Computed values

low-density a-InGaZnO4 (ρ = 4.75 g/cm³), O atom (neighbours Zn at 1.98 Å (which has 4 O), Zn at 1.98 Å (4 O), In at 2.05 Å (4 O); 2.66 Å from the defect) at interstitial H (charge -1; as H on metal; nearest metals Ga at 1.6 Å, In at 2.3 Å, Zn at 2.7 Å, Ga at 3.0 Å and Ga at 3.0 Å) / r²SCAN (remark: not checked against measurements; a learned potential made the glass; usually not the lowest form at this charge; includes a lasting rearrangement of the glass; without the cell's charged background, about 0.2 eV higher per unit of positive charge; with the core hole its sign may differ) / initial-state O 1s binding energy relative to the average for oxygen in the defect-free film -0.72 eV / initial-state oxygen 1s core-electron binding energy minus that of the same atom without the defect -1.25 eV